First-principles data

cubic CaErMg2 (space group No. 225) by r2SCAN meta-GGA => volume per atom 29 Å^3/atom
monoclinic SbOF (space group No. 14) by r²SCAN+D4 => calculated band gap 3.8 eV
tetragonal K4Na2O (space group No. 139) by r²SCAN+rVV10 => formation energy from the elements -0.5 eV atom⁻¹
rhombohedral Sc3RhO6 (space group No. 148) by r²SCAN+rVV10 => net magnetic moment μ 0.0 μB/atom